Experiment gives unstrained BiNbO4 (phase not stated) a density of 7.297 g/cm³ (from XRD lattice parameters).
Q: What does hybrid DFT (HSE06) give for BiNbO4 [C2/c, no. 15] (-1.5% biaxial strain in the (010) plane)?
A: The lattice constant a is 7.033 Å, the lattice constant b is 11.39 Å, the lattice constant c is 5.006 Å, the density is 7.874 g/cm³, the mean distance to the nearest neighbour is 1.958 Å and the shortest distance from O to its first shell of neighbours is 1.861 Å.

Q: What does hybrid DFT (HSE06) give for AlO [Imm2] (-1% biaxial strain in the (010) plane)?
A: The lattice constant a is 2.924 Å, the lattice constant b is 8.341 Å, the lattice constant c is 4.721 Å, the density is 2.480 g/cm³, the mean distance to the nearest neighbour is 1.801 Å and the shortest distance from Al to its first shell of neighbours is 1.801 Å.

Q: What does DFT (r2SCAN) give for Nb3W4Mo [P4/mmm, no. 123]?
A: The lattice constant a is 3.210 Å, the lattice constant c is 12.88 Å, the density is 13.89 g/cm³, the mean distance to the nearest neighbour is 2.772 Å, the shortest distance from Mo to its first shell of neighbours is 2.751 Å and the longest distance from Mo to its first shell of neighbours is 2.751 Å.

Q: What does DFT (r2SCAN) give for WNi2 [Cmcm]?
A: The lattice constant a is 2.604 Å, the lattice constant b is 13.43 Å, the lattice constant c is 4.171 Å, the density is 13.71 g/cm³, the mean distance to the nearest neighbour is 2.524 Å and the shortest distance from W to its first shell of neighbours is 2.525 Å.